Computed values

We ran rev-vdW-DF2 on adsorbed CCHCH2CCCH2CH2CO on Ru(0001) (remark: this method missed its lab check) and found that its formation energy relative to CH4(g), H2O(g) and H2(g) is 6.47 eV.

We ran HISS on substitutional Cl at the O site in a-InGaZnO with In:Ga:Zn = 2:1:2 (at an O site originally bonded to Ga at 1.94 Å, Zn at 1.98 Å, Zn at 1.99 Å, In at 2.22 Å, Fermi level at the conduction band minimum, against ½Cl2 and ½O2) (remark: a learned potential made the glass; not checked against measurements; one site in one model; includes a lasting rearrangement of the glass) and found that its formation energy in charge state -1 is 3.83 eV.